Simulation summary

Mo₂SSeTe₂ in Cm, monoclinic, nanosheet, 2-layer stack by DFT-r2SCAN => calculated minimum direct energy gap 1.268 eV
Ti₅Ta₃N₄ in P4mm, tetragonal, Nb_Ti (site 1 of 5), 1-in-20 replacement by DFT-PBEsol => near-Fermi-level density of states (DOS, window half-width ≈ 0.4 eV) 0.733 states/eV per atom